formula & space group & case & experimental value & functional & remark & result \\
\hline
ST12 Ge & - & - & - & HSE06@PBE & - & calculated band gap 0.84 eV \\
AlGa$_2$P$_3$(100) surface & Cmc2$_1$ & film thickness 5.8 Å & - & DFT (PBE) & - & mean distance to the nearest neighbour 2.350 Å; distance between the film's outermost nuclei 4.232 Å; shortest distance between two atoms 2.321 Å \\
TaW(100) surface & Cmmm & film thickness 6.5 Å & - & DFT (r2SCAN) & doubtful: it includes the strain energy of another functional's geometry & surface energy 3.77 J/m2 \\
GaAlP2 & P3m1 & (11-20) surface, 3.8 Å film & - & optB88-vdW & doubtful: it includes the strain energy of another functional's geometry & surface energy 0.84 J/m2 \\
CoSi$_2$ & - & thin film exposing the (110) face, with a thickness of about 11 Å & - & RPBE & - & density of states within about 0.2 eV of the Fermi level 0.451 states/eV per atom \\
GaAl$_5$As$_2$P$_4$ & Cm & - & - & DFT (PBE) & - & lattice constant a 13.35 Å; lattice constant b 3.645 Å; lattice constant c 8.761 Å \\
Bi$_5$SbTe$_2$Se$_7$ & - & free-standing 2D crystal & - & PET-OMat-S (machine-learned potential) & - & energy of mixing from Bi5SbTe9 and Bi5SbSe9 as such sheets 20.55 meV/atom \\
NaTiAsCl(11$\bar{2}$0) surface & R3m & film thickness 7.0 Å & - & DFT (PBE) & doubtful: it includes the strain energy of another functional's geometry & surface energy 0.07 J/m2 \\
Hf$_3$Co$_2$Si$_3$ & Cmcm & - & - & optB88-vdW & doubtful: it includes the strain energy of another functional's geometry & formation energy -0.78 eV/atom \\
In2GaP3 & Imm2 & (100) surface, 4.0 Å film & - & HSE06@PBE & - & calculated band gap 2.46 eV \\
Pb$_2$SO & - & free-standing 2D crystal & - & DFT (PBEsol) & doubtful: it includes the strain energy of another functional's geometry & energy of mixing from PbO and PbS as such sheets 277.3 meV/atom \\
NiFe(110) surface & P4/mmm & film thickness 3.4 Å & - & DFT (PBEsol) & - & mean distance to the nearest neighbour 2.363 Å; distance between the film's outermost nuclei 1.688 Å; shortest distance between two atoms 2.315 Å \\
WMoSi4 & C2/m & (100) surface, 15.6 Å film & - & AM05 & - & work function 4.38 eV \\
orthorhombic PdSn(100) surface & - & film thickness 12.3 Å & - & DFT (LDA) & doubtful & density of states within about 0.2 eV of the Fermi level 0.378 states/eV per atom \\
Ta$_2$O$_5$(010) surface & Pmmn & film thickness 6.5 Å & bulk Ta2O5 (phase not stated): band gap 3.9 eV & HSE06@PBE & - & calculated band gap 3.82 eV \\
MoIr(10$\bar{1}$0) surface & R$\bar{3}$m & film thickness 3.9 Å & - & revPBE & doubtful: it includes the strain energy of another functional's geometry & surface energy 2.78 J/m2 \\